Task: estimate the rev-vdW-DF2 result for the reaction N2* → 2 N* on Ir(211) precovered with 9.1 NH per nm² (1.09 nm² cell) (remark: not checked against measurements; the layer rearranges into a higher form than its reference, and a lower one may exist).
Answer: reaction energy for separately adsorbed reactants and products 1.56 eV